Calculated properties

In2B3N5 (I-4m2) by DFT (PBEsol) (remark: without LO-TO splitting) => maximum zone-center phonon frequency (no LO-TO splitting) 1020 cm⁻¹
Mg4STe3 (Cm), (001) in-plane biaxial strain of +1% by DFT (PBEsol) => volume 30.5 A^3/atom